DFT results

* Cd3Zn4O7 (cadmium zinc oxide) (space group Cm), substitutional iron impurity at the zinc site (site 1 of 4), 1 in 12: GGA-PBEsol substitution energy 1.0 eV
* Ca3PdAl3Ge2 (space group P31m), Si substituting for Ge, 1 in 6: HSE density of states within about 0.4 eV of the Fermi level 0.313 states/eV per atom